{"formula": "HoPdGa2", "sg": "Cmcm", "case": "(010) surface", "xc": "r²SCAN", "surface formation energy [J m⁻²]": 1.3}
{"formula": "Ag2CdGeSe4 (101) surface", "sg": "I-4", "xc": "r²SCAN+rVV10", "surface formation energy [J m⁻²]": 0.4}
{"formula": "Ca12IrPb4 (110) surface", "sg": "Im-3m", "xc": "r²SCAN", "remark": "perhaps lowered by a distortion", "surface formation energy [J m⁻²]": 0.6}
{"formula": "Ti3GeO8 (100) surface", "sg": "P-4m2", "xc": "r²SCAN", "surface formation energy [J m⁻²]": 0.9}
{"formula": "ZnMo2O7 (11-1) surface", "sg": "P21", "xc": "r²SCAN", "surface formation energy [J m⁻²]": 0.3}
{"formula": "CsSc3S5 (20-1) surface", "sg": "C2/m", "xc": "r²SCAN+rVV10", "remark": "may be polar", "surface formation energy [J m⁻²]": 0.6}
{"formula": "Ta3Au (21-31) surface", "sg": "R-3m", "xc": "r²SCAN", "surface formation energy [J m⁻²]": 2.4}
{"formula": "Fe3Pt (111) surface", "sg": "Pm-3n", "xc": "r²SCAN+rVV10", "surface formation energy [J m⁻²]": 2.7}
{"formula": "K3Ba(CN2)(OCN)3 (-112) surface", "sg": "P1", "xc": "r²SCAN", "surface formation energy [J m⁻²]": 0.3}
{"formula": "Ni2Ge2P (100) surface", "sg": "P21/m", "case": "without spin polarization", "xc": "GGA-PBEsol", "surface formation energy [J m⁻²]": 0.9}
{"formula": "FeBe", "sg": "P4/mmm", "case": "(101) surface", "xc": "r²SCAN", "surface formation energy [J m⁻²]": 2.6}
{"formula": "RbAuSe (100) surface", "sg": "Cmcm", "xc": "r²SCAN+rVV10", "surface formation energy [J m⁻²]": 0.3}
{"formula": "V4Au2C3 (0001) surface", "sg": "P-3m1", "xc": "r²SCAN", "surface formation energy [J m⁻²]": 0.9}
{"formula": "Sc2InO (001) surface", "sg": "Cmcm", "xc": "r²SCAN+rVV10", "surface formation energy [J m⁻²]": 1.5}
{"formula": "Ba23HgSb8(BO3)8 (10-12) surface", "sg": "P3m1", "xc": "r²SCAN", "remark": "may be polar", "surface formation energy [J m⁻²]": 0.7}
{"formula": "Li7AlNb2O10", "sg": "P2/c", "case": "(151) surface", "xc": "r²SCAN", "surface formation energy [J m⁻²]": 1.0}
{"formula": "Ti2NbN3 (110) surface", "sg": "P4/nmm", "xc": "r²SCAN", "surface formation energy [J m⁻²]": 1.4}
{"formula": "ordered WSe0.5S1.5 (0001) surface", "sg": "P63/mmc", "xc": "r²SCAN", "surface formation energy [J m⁻²]": 0.0}
{"formula": "BaCeO3 (001) surface", "sg": "Pnma", "xc": "r²SCAN", "surface formation energy [J m⁻²]": 0.8}
{"formula": "Sc4ZrN4 (0001) surface", "sg": "R-3m", "xc": "r²SCAN", "surface formation energy [J m⁻²]": 1.6}
{"formula": "Ca4SnSe2S3 (0001) surface", "sg": "R-3m", "xc": "r²SCAN", "remark": "may be polar", "surface formation energy [J m⁻²]": 1.6}
{"formula": "Sc3SbSe2 (131) surface", "sg": "C2/c", "xc": "r²SCAN", "surface formation energy [J m⁻²]": 0.5}
{"formula": "Zn2SiS4 (101) surface", "sg": "Pnma", "xc": "r²SCAN+rVV10", "surface formation energy [J m⁻²]": 0.5}
{"formula": "RbReO4", "sg": "Pbcn", "case": "(001) surface", "xc": "r²SCAN", "surface formation energy [J m⁻²]": 0.1}